{"formula": "La2PtN2", "sg": "I4/mmm, #139", "xc": "r2SCAN meta-GGA", "E_coh with spin-orbit coupling [eV/atom]": 5.91}